Simulation summary

formula  case  theory  remark  conduction band minimum below the vacuum level [eV]
Mg₂SnBr₆  two-dimensional crystal, +3% equibiaxial in-plane strain  HSE06@PBE  -  3.43
gallium phosphide  two-dimensional crystal  HSE06@PBE  -  3.70
thallium bromide  two-dimensional crystal  PW91  -  2.49
Pb₅SnO₆  two-dimensional crystal  DFT (PBE)  doubtful  1.93